When spinel MnGa2O4 is calculated with SevenNet-l3i5 (machine-learned potential) (remark: not the ground state), the lowest optical phonon at the zone centre (negative if imaginary) is 114.3 cm⁻¹. We ran LDA on ordered Ga0.5Al0.5N in R3m, no. 160 (+3% equibiaxial strain in (0001), other strain components zero) and found that its lowest optical phonon at the zone centre (negative if imaginary) is 183.4 cm⁻¹. When Li3Ag in Fm-3m, no. 225 (+0.8% (001) biaxial strain) is calculated with r²SCAN, the lowest optical phonon at the zone centre (negative if imaginary) is 172.0 cm⁻¹. When In2PAs in P-4m2 (+1.5% uniaxial strain along [001]) is calculated with GFN1-xTB (tight binding), the lowest optical phonon at the zone centre (negative if imaginary) is 34.78 cm⁻¹.